First-principles data

formula; symmetry; case; theory; result; experimental value
TiWN2; No. 160; -; r2SCAN; formation enthalpy -1.04 eV per atom; -
BiCdO2Cl; P21/m; -; HSE06; calculated direct band gap 4.28 eV; -
BaZnOS; Cmcm; -; r2SCAN; "density 5.27 g/cm³; signed distance to the hull of all other phases (positive above) -15 meV per atom"; -
Mg2Co12Ni8AlB6; No. 216; -; r2SCAN; V/N 9.9 Å³ per atom; -
famatinite (Cu3SbS4); -; (112) facet; r²SCAN+rVV10; surface energy σ 0.48 J/m2; -
Ca2MgWO6; P21/c; interstitial Cl; the study of a defect (r²SCAN, against HSE06's band edges); "ΔH_f of the defect at E_F = E_VBM + E_g/2 in its most favorable growth limit 5.41 eV; E_f(Cl_i) at E_F = E_VBM + E_g/2 with μ_Cl at its elemental value 4.17 eV"; -
Rb3TaTe4; Pnma; -; HSE06; calculated direct band gap 2.20 eV; -
Cu7BeGe; No. 8; (110) facet; r2SCAN; surface energy σ 1.44 J/m2; -
Sc2WOs3; No. 164; (01-11) facet; r2SCAN; surface energy σ 2.76 J/m2; -
CuAlTe2 (copper aluminium ditelluride); No. 115; -; HSE06; calculated energy gap 1.66 eV; CuAlTe2 (chalcopyrite, I-42d): band gap 2.06 eV (300 K)
alpha-caustic soda; -; -; the RPA on parting layers (on PBEsol's orbitals, with r²SCAN+rVV10's spacing and relaxation); RPA exfoliation energy 6.6 meV Å⁻²; -
ZnSiP2; Pca21; -; the study of doping limits (r²SCAN, against HSE06's band edges); "p-type doping limit relative to the valence band maximum -0.04 eV; n-type Fermi-level pinning position below the conduction band edge 0.12 eV; higher of the two doping limits, each measured into the gap from its band edge 0.12 eV"; -
AlOF (aluminum fluoride oxide); No. 31; (010) facet; r2SCAN; ionization potential 7.53 eV; -
YSe2 (yttrium diselenide); No. 129; -; r2SCAN; "area-weighted mean surface energy from the Wulff construction 0.45 J/m2; flatness of the equilibrium crystal habit 1; elongation of the Wulff shape 1.14; sphericity Ψ of the equilibrium particle shape 0.87; formation energy of a 5 nm nanoparticle -1.700 eV per atom"; -
Lu6Fe4Pd5; Cmmm; -; r2SCAN; "density 10.69 g/cm³; signed distance to the hull of all other phases (positive above) 132 meV per atom; E_coh 4.87 eV per atom; density of states at the Fermi energy 0.57 per eV per atom"; -
Hf5Ni15C; No. 186; spin-paired calculation; r2SCAN; V/N 12.4 Å³ per atom; -